Task: estimate the DFT-r2SCAN result for KRhS2 [P-3m1].
Answer: effective mass of electrons 0.46 mₑ

Task: estimate the mTASK result for Sc2GeSe4 [C2/m] (remark: doubtful).
Answer: effective mass of electrons 0.66 mₑ

Task: estimate the DFT-PBEsol result for Na4TlI5 [Immm] (remark: doubtful).
Answer: effective mass of electrons 0.36 mₑ

Task: estimate the SCAN result for W2SeSTe2 [P1] (remark: doubtful).
Answer: effective mass of electrons 0.66 mₑ

Q: What does MGGAC give for monoclinic NaSbO<sub>2</sub> [No. 15]?
A: The effective mass of electrons is 0.40 mₑ.

Task: estimate the DFT-r2SCAN result for monoclinic ordered In<sub>0.25</sub>Al<sub>0.75</sub>Sb<sub>0.5</sub>As<sub>0.5</sub> [No. 8].
Answer: effective mass of electrons 0.11 mₑ

Task: estimate the DFT-r2SCAN result for orthorhombic ordered HfSi<sub>0.5</sub>Ge<sub>0.5</sub>O<sub>4</sub> [No. 21].
Answer: effective mass of electrons 0.60 mₑ

Q: What does mTASK give for cubic SnSr<sub>6</sub>O<sub>8</sub> [No. 225]?
A: The effective mass of electrons is 0.51 mₑ.

Task: estimate the MN15-L result for cubic LiCsSeO<sub>4</sub> [No. 216].
Answer: effective mass of electrons 0.94 mₑ

Q: What does DFT-r2SCAN give for triclinic ordered Si<sub>0.5</sub>Ge<sub>0.5</sub>Se<sub>2</sub>O<sub>6</sub> [No. 2] (remark: doubtful)?
A: The effective mass of electrons is 1.41 mₑ.

Q: What does mBJ give for cubic PtZrBa<sub>2</sub>O<sub>6</sub> [No. 225] (remark: doubtful)?
A: The effective mass of electrons is 0.40 mₑ.

Q: What does DFT-r2SCAN give for monoclinic AlPbAgTe<sub>3</sub> [No. 8] (remark: doubtful)?
A: The effective mass of electrons is 0.29 mₑ.

Q: What does HSE06+D3(BJ) give for hexagonal AgCN [No. 183]?
A: The effective mass of electrons is 0.35 mₑ.

Task: estimate the rVV10 result for monoclinic Pb<sub>2</sub>ZnI<sub>6</sub> [No. 12].
Answer: effective mass of electrons 0.45 mₑ

Q: What does HSE12 give for monoclinic NaTlTeBr<sub>4</sub>Cl<sub>2</sub> [No. 5]?
A: The effective mass of electrons is 0.88 mₑ.

Q: What does DFT (LDA) give for orthorhombic ordered In<sub>0.4</sub>Ga<sub>0.2</sub>Al<sub>0.4</sub>Sb [No. 44]?
A: The effective mass of electrons is 0.03 mₑ.